Computed values

La1 Na1 S1 Se1 (R3m) by r2SCAN with spin–orbit coupling => energy separation of the spin-split valence bands 35 meV, SOC-induced conduction-band spin splitting 0.00 meV
silver orthophosphate (C2/c) by r2SCAN with spin–orbit coupling => energy separation of the spin-split valence bands 0.00 meV, spin-splitting parameter α of the valence band 0.00 eV Å, SOC-induced conduction-band spin splitting 0.00 meV, spin-splitting coefficient αCB 0.00 eV Å
C2H3KN10O3 (P2_1/c) by r2SCAN with spin–orbit coupling => energy separation of the spin-split valence bands 0.00 meV, spin-splitting parameter α of the valence band 0.00 eV Å, SOC-induced conduction-band spin splitting 0.00 meV, spin-splitting coefficient αCB 0.00 eV Å
K2Na2OsO6 (C2/m) by r2SCAN with spin–orbit coupling => energy separation of the spin-split valence bands 0.00 meV, spin-splitting parameter α of the valence band 0.00 eV Å, SOC-induced conduction-band spin splitting 0.00 meV, spin-splitting coefficient αCB 0.00 eV Å
potassium carbide (I4_1/acd) by r2SCAN with spin–orbit coupling => energy separation of the spin-split valence bands 0.00 meV, spin-splitting parameter α of the valence band 0.00 eV Å, SOC-induced conduction-band spin splitting 0.00 meV, spin-splitting coefficient αCB 0.00 eV Å
Ge2 Hf1 Li2 Rh2 Zr1 (P-4m2) by r2SCAN with spin–orbit coupling => energy separation of the spin-split valence bands 0.00 meV, SOC-induced conduction-band spin splitting 0.00 meV
C15H11NO2S6 (P-1) by r2SCAN with spin–orbit coupling => energy separation of the spin-split valence bands 0.00 meV, spin-splitting parameter α of the valence band 0.00 eV Å, SOC-induced conduction-band spin splitting 0.00 meV, spin-splitting coefficient αCB 0.00 eV Å
Cs3 In1 Se3 (C2/m) by r2SCAN with spin–orbit coupling => energy separation of the spin-split valence bands 0.00 meV, spin-splitting parameter α of the valence band 0.00 eV Å, SOC-induced conduction-band spin splitting 0.00 meV, spin-splitting coefficient αCB 0.00 eV Å
CsVO(SO4)2 (P21/c) by r2SCAN with spin–orbit coupling => energy separation of the spin-split valence bands 0.00 meV, spin-splitting parameter α of the valence band 0.00 eV Å, SOC-induced conduction-band spin splitting 0.00 meV, spin-splitting coefficient αCB 0.00 eV Å
CaAg2P4O12 (P4/nbm) by r2SCAN with spin–orbit coupling => energy separation of the spin-split valence bands 0.00 meV, spin-splitting parameter α of the valence band 0.00 eV Å, SOC-induced conduction-band spin splitting 0.00 meV, spin-splitting coefficient αCB 0.00 eV Å
C14H24AuKN2O6S2 (P-1) by r2SCAN with spin–orbit coupling => energy separation of the spin-split valence bands 0.00 meV, spin-splitting parameter α of the valence band 0.00 eV Å, SOC-induced conduction-band spin splitting 0.00 meV, spin-splitting coefficient αCB 0.00 eV Å
Ag2 S1 Te1 (P2_1) by r2SCAN with spin–orbit coupling => energy separation of the spin-split valence bands 120 meV, SOC-induced conduction-band spin splitting 25 meV, spin-splitting coefficient αCB 0.59 eV Å
Cd1 F4 H2 (Fddd) by r2SCAN with spin–orbit coupling => energy separation of the spin-split valence bands 0.00 meV, spin-splitting parameter α of the valence band 0.00 eV Å, SOC-induced conduction-band spin splitting 0.00 meV, spin-splitting coefficient αCB 0.00 eV Å
CH6N6O (P2_1/c) by r2SCAN with spin–orbit coupling => energy separation of the spin-split valence bands 0.00 meV, spin-splitting parameter α of the valence band 0.00 eV Å, SOC-induced conduction-band spin splitting 0.00 meV, spin-splitting coefficient αCB 0.00 eV Å
Br10 Cs4 Sr3 (I4/mmm) by r2SCAN with spin–orbit coupling => energy separation of the spin-split valence bands 0.00 meV, spin-splitting parameter α of the valence band 0.00 eV Å, SOC-induced conduction-band spin splitting 0.00 meV, spin-splitting coefficient αCB 0.00 eV Å
Ag1 Ge2 La1 S6 (C2/c) by r2SCAN with spin–orbit coupling => energy separation of the spin-split valence bands 0.00 meV, spin-splitting parameter α of the valence band 0.00 eV Å, SOC-induced conduction-band spin splitting 0.00 meV, spin-splitting coefficient αCB 0.00 eV Å
Ce1 I6 Mg1 (P-31m) by r2SCAN with spin–orbit coupling => energy separation of the spin-split valence bands 0.00 meV, spin-splitting parameter α of the valence band 0.00 eV Å, SOC-induced conduction-band spin splitting 0.00 meV, spin-splitting coefficient αCB 0.00 eV Å
B3 H18 Li1 Mg1 N2 (P6_3/m) by r2SCAN with spin–orbit coupling => energy separation of the spin-split valence bands 0.00 meV, spin-splitting parameter α of the valence band 0.00 eV Å, SOC-induced conduction-band spin splitting 0.00 meV, spin-splitting coefficient αCB 0.00 eV Å
Al1 Ba1 La1 S4 (P2_1/m) by r2SCAN with spin–orbit coupling => energy separation of the spin-split valence bands 0.00 meV, spin-splitting parameter α of the valence band 0.00 eV Å, SOC-induced conduction-band spin splitting 0.00 meV, spin-splitting coefficient αCB 0.00 eV Å
C14H10O2N2Cl2 (P-1) by r2SCAN with spin–orbit coupling => energy separation of the spin-split valence bands 0.00 meV, spin-splitting parameter α of the valence band 0.00 eV Å, SOC-induced conduction-band spin splitting 0.00 meV, spin-splitting coefficient αCB 0.00 eV Å
F8 Hg1 Li2 Zr1 (I-4) by r2SCAN with spin–orbit coupling => energy separation of the spin-split valence bands 76 meV, SOC-induced conduction-band spin splitting 0.00 meV
C8H7FO2 (P2_1/c) by r2SCAN with spin–orbit coupling => energy separation of the spin-split valence bands 0.00 meV, spin-splitting parameter α of the valence band 0.00 eV Å, SOC-induced conduction-band spin splitting 0.00 meV, spin-splitting coefficient αCB 0.00 eV Å
YAcWO6 (P312) by r2SCAN with spin–orbit coupling => energy separation of the spin-split valence bands 1 meV, spin-splitting parameter α of the valence band 0.05 eV Å, SOC-induced conduction-band spin splitting 24 meV, spin-splitting coefficient αCB 0.17 eV Å
Ba1 Bi1 Na1 O6 Zr1 (F-43m) by r2SCAN with spin–orbit coupling => energy separation of the spin-split valence bands 0.00 meV, SOC-induced conduction-band spin splitting 0.00 meV
F12 Ge5 (P2_1/c) by r2SCAN with spin–orbit coupling => energy separation of the spin-split valence bands 0.00 meV, spin-splitting parameter α of the valence band 0.00 eV Å, SOC-induced conduction-band spin splitting 0.00 meV, spin-splitting coefficient αCB 0.00 eV Å
Cu2 La1 O4 Y1 (P-3m1) by r2SCAN with spin–orbit coupling => energy separation of the spin-split valence bands 0.00 meV, spin-splitting parameter α of the valence band 0.00 eV Å, SOC-induced conduction-band spin splitting 0.00 meV, spin-splitting coefficient αCB 0.00 eV Å
Cl8 K5 Rb3 (R-3m) by r2SCAN with spin–orbit coupling => energy separation of the spin-split valence bands 0.00 meV, spin-splitting parameter α of the valence band 0.00 eV Å, SOC-induced conduction-band spin splitting 0.00 meV, spin-splitting coefficient αCB 0.00 eV Å
Ca1 Se6 Sn4 (P1) by r2SCAN with spin–orbit coupling => energy separation of the spin-split valence bands 63 meV, SOC-induced conduction-band spin splitting 50 meV
barium hydrogen sulfide (P-3m1) by r2SCAN with spin–orbit coupling => energy separation of the spin-split valence bands 0.00 meV, spin-splitting parameter α of the valence band 0.00 eV Å, SOC-induced conduction-band spin splitting 0.00 meV, spin-splitting coefficient αCB 0.00 eV Å
I6 Po1 Rb2 (I4/m) by r2SCAN with spin–orbit coupling => energy separation of the spin-split valence bands 0.00 meV, spin-splitting parameter α of the valence band 0.00 eV Å, SOC-induced conduction-band spin splitting 0.00 meV, spin-splitting coefficient αCB 0.00 eV Å
Cs2HgBr4 (Pnma) by r2SCAN with spin–orbit coupling => energy separation of the spin-split valence bands 0.00 meV, spin-splitting parameter α of the valence band 0.00 eV Å, SOC-induced conduction-band spin splitting 0.00 meV, spin-splitting coefficient αCB 0.00 eV Å
H1 Nb1 O5 Ti1 (Pnma) by r2SCAN with spin–orbit coupling => energy separation of the spin-split valence bands 0.00 meV, spin-splitting parameter α of the valence band 0.00 eV Å, SOC-induced conduction-band spin splitting 0.00 meV, spin-splitting coefficient αCB 0.00 eV Å